Computed values

## low-density non-crystalline InGaZnO4 (mass density 5.53 g/cm³), O atom (neighbours Ga at 1.88 Å (which has 3 O), Ga at 1.89 Å (4 O), In at 2.20 Å (5 O); 2.45 Å from the defect) at an O vacancy (charge +1; the missing O was bonded to 2 In and 2 Ga; nearest metals Ga at 1.9 Å, In at 2.1 Å, Ga at 2.5 Å, In at 2.6 Å and Ga at 3.4 Å)
HSE06 on r2SCAN geometries results
remark: not checked against measurements; a learned potential made the glass; this form is never the stable one in HSE06
contact hyperfine parameter for O-17: -45.4 MHz
principal ¹⁷O HFCC (smallest in magnitude): -36.1 MHz
intermediate-magnitude principal value of the ¹⁷O hyperfine tensor: -36.4 MHz
¹⁷O HFC tensor principal value of greatest magnitude: -63.6 MHz